Q: What does HSE06 give for NbHfTiC₃ in #44?
A: The theoretical bandgap energy is 0.0 eV.

Task: estimate the HSE06+D3(BJ) result for TiNBr in #166.
Answer: theoretical bandgap energy 1.4 eV